First-principles data

Crystal; Symmetry; Case; Functional; Remark; Result
NbAg; P4/nmm; (102) surface plane; DFT (r2SCAN); -; WF 4.11 eV
SrSnAs₂; C2/c; -; r2SCAN+rVV10; -; "density 5.08 g/cm^3; formation energy with respect to competing phases 45 meV atom⁻¹; cohesive energy (E_coh) 3.61 eV per atom"
InAl4N5; P21; (100) surface; DFT (r2SCAN); -; surface energy 2.30 J/m^2
Na₂Cd; P6₃/mmc; (0001) surface plane; r2SCAN+rVV10; -; surface energy 0.36 J/m^2
CuZn2O3; Imm2; (051) surface; DFT (r2SCAN); may be polar; surface energy 1.18 J/m^2
Lu₇CmMo₁₂O₄₈; P1; -; hybrid DFT (HSE06); -; theoretical smallest direct gap 4.96 eV
defect pyrochlore CsTaTeO₆; Imma; -; hybrid DFT (HSE06); -; theoretical smallest direct gap 4.51 eV
Li₄Ca₂Si₂S₃; R3̄m; -; DFT (r2SCAN); -; "G-modulus 42 GPa; modulus of elasticity in tension 98 GPa"
Al₂N; R3m; -; DFT (r2SCAN); -; B_0 137 GPa
Ni2GaSi; P21/m; (011) surface, no spin; DFT-PBEsol; -; WF 4.39 eV
RbTiTe2; R-3m; -; r2SCAN+rVV10; the magnetic order is undecided; total magnetic moment per atom 0.25 Bohr magnetons per atom
Nb₃Al₂C; P4₁32; -; r2SCAN+rVV10; -; B_0 202 GPa